Computed values

a mean-field microkinetic model on RPBE//rev-vdW-DF2 (worse than guessing on published processes) gives thermal ALD of TiSi2 on Si/Ti-terminated C54-TiSi2(131) (axes a < b < c) from Ti(N(CH3)2)2Cl2, then SiH2Cl2 (doses: 10 Pa for 2 s then 100 Pa for 10 s, with 5 s purges) (remark: this model missed its lab check; growth from the precursor alone may be false; the model has no sink for the precursor's carbon, so any that stays limits growth; some by-products' volatility is assumed; saturation is unsure, as dense layers rebuild the surface; no growth of TiSi2; that may be false, as this functional puts deposition too far uphill) a net growth per cycle (GPC) of Si at 100 °C of 0.00 atoms/nm², a net growth per cycle (GPC) of Ti at 100 °C of 0.00 atoms/nm², a net growth per cycle (GPC) of Si at 200 °C of 0.00 atoms/nm², a net growth per cycle (GPC) of Ti at 200 °C of 0.00 atoms/nm², a net growth per cycle (GPC) of Si at 300 °C of 0.00 atoms/nm² and a net growth per cycle (GPC) of Ti at 300 °C of 0.00 atoms/nm².